Calculated properties

Within r2SCAN, the 8 O atoms (those within 4 Å of the defect) at an O vacancy holding one H (charge -1; as H on metal; the missing O was bonded to 2 Ga and 1 Zn; nearest metals Zn at 1.7 Å, Ga at 1.7 Å, Ga at 2.9 Å, Ga at 3.5 Å and In at 3.8 Å) in low-density amorphous InGaZnO₄ (4.75 g/cm³) (remark: not checked against measurements; a learned potential made the glass; metals trap two of the electrons, and in HSE06 such forms are almost never as stable as charge +1; without the cell's charged background, about 0.2 eV higher per unit of positive charge) is found to have an average initial-state O 1s core-level binding energy shift relative to the same atoms in the defect-free structure of -0.05 eV.